Simulation summary

r²SCAN run on tetragonal Ce2Re3Si5 (P4/mnc, tetragonal) finished: volume scaling exponent of the magnetic moment = 9.44, hydrostatic bulk modulus = 152 GPa
r²SCAN run on hexagonal CeRh6Ge4 (P-6m2, hexagonal) finished: volume scaling exponent of the magnetic moment = 2.22, hydrostatic bulk modulus = 189 GPa
r²SCAN run on tetragonal ScFeNiSi2 (I-4m2, tetragonal) finished: volume scaling exponent of the magnetic moment = 4.63, hydrostatic bulk modulus = 127 GPa
r²SCAN run on tetragonal CaMnCoSi2 (I-4m2, tetragonal) finished: volume scaling exponent of the magnetic moment = 2.44, hydrostatic bulk modulus = 86.4 GPa
r²SCAN run on tetragonal Zr2TiInN (P4/mmm, tetragonal) finished: volume scaling exponent of the magnetic moment = 1.25, hydrostatic bulk modulus = 149 GPa
r2SCAN+rVV10 run on BaSc2Bi2 (I4/mmm) finished: volume scaling exponent of the magnetic moment = 0.23, hydrostatic bulk modulus = 39.9 GPa
r²SCAN run on monoclinic Mn2As (dimanganese arsenide) (Pm, monoclinic) finished: volume scaling exponent of the magnetic moment = 0.73, hydrostatic bulk modulus = 74.8 GPa
r²SCAN run on FePd9Sn2 (P4/mmm) finished: volume scaling exponent of the magnetic moment = 0.10, hydrostatic bulk modulus = 172 GPa
r²SCAN run on tetragonal Zr6FeZn (I4/mmm, tetragonal) finished: volume scaling exponent of the magnetic moment = 2.03, hydrostatic bulk modulus = 101 GPa
r²SCAN run on Ti4V2In5 (P2/m) finished: volume scaling exponent of the magnetic moment = 10.2, hydrostatic bulk modulus = 93.8 GPa
r²SCAN run on rhombohedral HfTa2Fe9 (R-3m, rhombohedral) finished: volume scaling exponent of the magnetic moment = 1.11, hydrostatic bulk modulus = 181 GPa
r²SCAN run on monoclinic Ba8Mg2Au (C2/m, monoclinic) finished: volume scaling exponent of the magnetic moment = 0.77, hydrostatic bulk modulus = 12.7 GPa
r2SCAN+U run on tetragonal BaLaNiO4 (I4mm, tetragonal) finished: volume scaling exponent of the magnetic moment = 1.27, hydrostatic bulk modulus = 133 GPa
r²SCAN run on hexagonal Sc6PtSb2 (P-62m, hexagonal) finished: volume scaling exponent of the magnetic moment = 0.51, hydrostatic bulk modulus = 81.9 GPa
r²SCAN run on Cr3Fe (Cmmm) finished: volume scaling exponent of the magnetic moment = 1.69, hydrostatic bulk modulus = 85.2 GPa
r²SCAN run on monoclinic Mg2FeRuAs2 (C2/m, monoclinic) finished: volume scaling exponent of the magnetic moment = 0.61, hydrostatic bulk modulus = 99.1 GPa
r²SCAN run on orthorhombic TaMnSi (Pnma, orthorhombic) finished: volume scaling exponent of the magnetic moment = 1.68, hydrostatic bulk modulus = 209 GPa
r²SCAN run on tetragonal MgCoIn5 (P4/mmm, tetragonal) finished: volume scaling exponent of the magnetic moment = 3.53, hydrostatic bulk modulus = 55.8 GPa
r²SCAN run on tetragonal Zr3Co2Al5 (P4/mbm, tetragonal) finished: volume scaling exponent of the magnetic moment = 14.8, hydrostatic bulk modulus = 136 GPa
r²SCAN run on LaCo2Ga2 (I4/mmm) finished: volume scaling exponent of the magnetic moment = 1.89, hydrostatic bulk modulus = 81.3 GPa
r²SCAN run on tetragonal CeCo2Si2 (I4/mmm, tetragonal) finished: volume scaling exponent of the magnetic moment = 2.69, hydrostatic bulk modulus = 128 GPa
r²SCAN run on Zr3Co2RuGa3 (P-62m) finished: volume scaling exponent of the magnetic moment = 2.91, hydrostatic bulk modulus = 150 GPa
r²SCAN run on tetragonal Co4Ir (I4/m, tetragonal) finished: volume scaling exponent of the magnetic moment = 0.40, hydrostatic bulk modulus = 221 GPa
r²SCAN run on orthorhombic Ti5Te (Cmmm, orthorhombic) finished: volume scaling exponent of the magnetic moment = 2.54, hydrostatic bulk modulus = 107 GPa
r²SCAN run on Sc4Mg3Co (P4/mmm) finished: volume scaling exponent of the magnetic moment = 1.34, hydrostatic bulk modulus = 56.5 GPa
r²SCAN run on hexagonal HfMn2 (P63/mmc, hexagonal) finished: volume scaling exponent of the magnetic moment = 1.44, hydrostatic bulk modulus = 93.8 GPa
r²SCAN run on monoclinic CoCu5 (C2/m, monoclinic) finished: volume scaling exponent of the magnetic moment = 0.44, hydrostatic bulk modulus = 162 GPa
r²SCAN run on tetragonal La5Ge2Si (I4/mcm, tetragonal) finished: volume scaling exponent of the magnetic moment = 1.49, hydrostatic bulk modulus = 50.8 GPa
r²SCAN run on tetragonal Fe14ZnAl (P4/mmm, tetragonal) finished: volume scaling exponent of the magnetic moment = 0.61, hydrostatic bulk modulus = 165 GPa
r²SCAN run on trigonal GaIr2O6 (P321, trigonal) finished: volume scaling exponent of the magnetic moment = 1.37, hydrostatic bulk modulus = 248 GPa
r²SCAN run on rhombohedral YNb2Co9 (R-3m, rhombohedral) finished: volume scaling exponent of the magnetic moment = 1.11, hydrostatic bulk modulus = 162 GPa
r²SCAN run on cubic HfTiCoRh (F-43m, cubic) finished: volume scaling exponent of the magnetic moment = 1.11, hydrostatic bulk modulus = 173 GPa